r²SCAN predicts that Ru diffusion along the Σ11 (113)[1-10] symmetric tilt grain boundary in fcc Rh (remark: this method missed its lab check) has an energy of substitutional Ru relative to the lowest-energy Ru configuration there of 0.00 eV. r²SCAN predicts that a gallium dopant on a rhodium site (GaRh) in RhSi (space group Pnma) (remark: not checked against measurements) has a solution energy of Ga relative to bulk Ga and bulk Rh of 2.40 eV.